Computed values

With r²SCAN, we obtain for the Mo-Zn compound MoZn5 (Cmmm) an imaginary part of the interband dielectric function at 0.5 eV of 25, an imaginary part of the interband dielectric function at 0.75 eV of 19, an imaginary part of the interband dielectric function at 1 eV of 17, an imaginary part of the interband dielectric function at 1.25 eV of 21, an imaginary part of the interband dielectric function at 1.5 eV of 21 and an imaginary part of the interband dielectric function at 2 eV of 20.
With r²SCAN, we obtain for the Rh-Pd-Zn-Sn compound RhPdZnSn (F-43m) an imaginary part of the interband dielectric function at 3 eV of 10 and an imaginary part of the interband dielectric function at 5 eV of 9.6.
With r²SCAN, we obtain for cubic ScH3 an imaginary part of the interband dielectric function at 3 eV of 11 and an imaginary part of the interband dielectric function at 5 eV of 5.3.
Calculations on the Mg-Pd-Al compound Mg4Pd5Al (P4/mmm) with r²SCAN yield an imaginary part of the interband dielectric function at 0.5 eV of 81, an imaginary part of the interband dielectric function at 0.75 eV of 33, an imaginary part of the interband dielectric function at 1 eV of 20, an imaginary part of the interband dielectric function at 1.25 eV of 11, an imaginary part of the interband dielectric function at 1.5 eV of 8.2 and an imaginary part of the interband dielectric function at 2 eV of 7.0.
Calculations on the Ti-Fe-Co compound Ti2FeCo (Fm-3m) with r²SCAN yield an imaginary part of the interband dielectric function at 3 eV of 23 and an imaginary part of the interband dielectric function at 5 eV of 11.
With r²SCAN, we obtain for the V-Ni-Ga compound VNiGa2 (P4/mmm) an imaginary part of the interband dielectric function at 3 eV of 15 and an imaginary part of the interband dielectric function at 5 eV of 10.
With r²SCAN, we obtain for the Ca-Mg-In compound Ca3Mg4In4 (Immm) an imaginary part of the interband dielectric function at 3 eV of 8.8 and an imaginary part of the interband dielectric function at 5 eV of 4.2.
Calculations on Heusler GaCo2Sc with r²SCAN yield an imaginary part of the interband dielectric function at 0.5 eV of 45, an imaginary part of the interband dielectric function at 0.75 eV of 25, an imaginary part of the interband dielectric function at 1 eV of 22, an imaginary part of the interband dielectric function at 1.25 eV of 20, an imaginary part of the interband dielectric function at 1.5 eV of 20 and an imaginary part of the interband dielectric function at 2 eV of 20.
With r²SCAN, we obtain for the yttrium rhodium boride Y2Rh5B4 (Fmmm) an imaginary part of the interband dielectric function at 0.5 eV of 29, an imaginary part of the interband dielectric function at 0.75 eV of 33, an imaginary part of the interband dielectric function at 1 eV of 32, an imaginary part of the interband dielectric function at 1.25 eV of 31, an imaginary part of the interband dielectric function at 1.5 eV of 27 and an imaginary part of the interband dielectric function at 2 eV of 20.
Calculations on the barium lanthanum nickel oxide BaLaNiO4 (I4mm) with r2SCAN+U yield an imaginary part of the interband dielectric function at 3 eV of 1.4 and an imaginary part of the interband dielectric function at 5 eV of 1.2.
With r²SCAN, we obtain for the Y-Cu-Sn compound YCu2Sn2 (C2/m) an imaginary part of the interband dielectric function at 0.5 eV of 18, an imaginary part of the interband dielectric function at 0.75 eV of 21, an imaginary part of the interband dielectric function at 1 eV of 22, an imaginary part of the interband dielectric function at 1.25 eV of 22, an imaginary part of the interband dielectric function at 1.5 eV of 24 and an imaginary part of the interband dielectric function at 2 eV of 23.
With r²SCAN, we obtain for LaC (C2/m) an imaginary part of the interband dielectric function at 3 eV of 6.4 and an imaginary part of the interband dielectric function at 5 eV of 6.6.